Simulation summary

Zn6SnO8 in Fm-3m was studied in LDA (remark: without LO-TO splitting), where its highest optical phonon frequency at Γ equals 599 cm⁻¹.